First-principles data

| crystal | space group | system | theory | remark | result |
|---|---|---|---|---|---|
| monoclinic HfO2 | P21/c | Lu on Hf's site next to Zr on Hf's site, charge 0, spin 1/2, about C1 symmetry, nucleus: Hf with 7 O at 2.04 to 2.20 Å, 2.11 Å from the atom with the most spin | DD-PBE0 on HSE06 geometries | - | net spin within the atom's Voronoi cell -0.015 electrons |
| ordered Hf0.5Zr0.5O2 | Pc | Y dopant on a Zr site neighboring a F dopant on an O site (Y_Zr–F_O), polar orthorhombic phase, Hf and Zr in alternate (001) planes, charge -1, spin 1/2, on the O site with 1 Hf and 2 Zr at a mean 2.11 Å, about C1 symmetry, nucleus: Hf with 7 O at 2.05 to 2.25 Å, 3.24 Å from the atom with the most spin | HSE | this charge is never the stable one | net spin within the atom's Voronoi cell 0.067 electrons; local p-channel spin population (PAW-sphere projection) 0.001 electrons; d-orbital spin population in the atom's PAW sphere 0.053 electrons |